crystal; space group; theory; result
Ti6PtTe2; P-62m; PET-MAD-S 1.6 (machine-learned potential); "G_H 53.08 GPa; Hill-averaged Young's modulus 140.0 GPa; c11 205.2 GPa; c12 98.35 GPa; c13 98.17 GPa; c33 166.1 GPa"
Lu2Pt10AsP; I4/mmm; PET-MAD-S 1.6 (machine-learned potential); "G_H 50.39 GPa; Hill-averaged Young's modulus 137.7 GPa; highest Γ-point phonon frequency of the simulation cell 265.8 cm⁻¹; energy of mixing ΔE_mix (reference states: LuPt5As and LuPt5P, both in space group P4/mmm) 5.721 meV atom⁻¹; isotropic Poisson ratio (VRH) 0.366; longitudinal sound velocity v_l (polycrystalline) 3.709 km/s"
Li2In4Bi2Se3S; C2; DFT-r2SCAN; "G_H 15.48 GPa; Hill-averaged Young's modulus 40.39 GPa; energy of mixing ΔE_mix (reference states: LiIn2BiSe2 and LiIn2BiS2, both in space group I-4m2) 0.185 meV atom⁻¹; isotropic Poisson ratio (VRH) 0.304; longitudinal sound velocity v_l (polycrystalline) 3.172 km/s; aggregate shear-wave velocity V_S 1.683 km/s"
Sr2SbBr; I41/amd; SevenNet-0 (machine-learned potential); "G_H 14.31 GPa; Hill-averaged Young's modulus 38.60 GPa; c11 79.22 GPa; c12 27.50 GPa; c13 25.13 GPa; c33 70.23 GPa"
HfSn4S2Se8; P3m1; PET-OMat-S+D3(BJ) (machine-learned potential); "G_H 19.01 GPa; Hill-averaged Young's modulus 47.91 GPa; c11 109.2 GPa; c12 34.54 GPa; c13 14.14 GPa; c33 28.01 GPa"
CaHgO2; C2/m; DFT-HSE06; "G_H 20.40 GPa; Hill-averaged Young's modulus 55.96 GPa; isotropic Poisson ratio (VRH) 0.371; longitudinal sound velocity v_l (polycrystalline) 3.923 km/s; aggregate shear-wave velocity V_S 1.774 km/s; θ_D from elastic constants 229.6 K"
LaRhGa4Ge2; P4/mmm; DFT-PBEsol; "G_H 30.30 GPa; Hill-averaged Young's modulus 82.12 GPa; c11 131.8 GPa; c12 75.47 GPa; c13 74.89 GPa; c33 136.2 GPa"
Cr2Co3Ni3; Fmmm; MEAM (force field); "G_H 77.62 GPa; Hill-averaged Young's modulus 207.1 GPa; highest Γ-point phonon frequency of the simulation cell 266.9 cm⁻¹; energy of mixing ΔE_mix (reference states: CrNi3 and CrCo3, both in space group Pm-3m) -8.163 meV atom⁻¹; isotropic Poisson ratio (VRH) 0.334; longitudinal sound velocity v_l (polycrystalline) 6.044 km/s"